Simulation summary

1. tetragonal SnO, diffusion of oxygen-site nitrogen via oxygen vacancies, +1 charge state: r2SCAN meta-GGA (remark: this method missed its lab check) migration energy barrier Em within the (0 0 1) plane 1.16 eV
2. C15 HfW2 [Fd-3m], (111) surface, ending in W over Hf: r2SCAN meta-GGA electron work function 3.2 eV
3. marcasite FeS2, selenium incorporated on the sulfur sublattice, in the growth that favours it most: r2SCAN with HSE06 band edges defect formation energy of the 0 charge state for EF at the valence band edge 0.25 eV
4. Nb2MoRh [P4/mmm], (001) surface, top layer a half-occupied layer of Rh, then Nb: r2SCAN meta-GGA surface energy σ 2.3 J/m²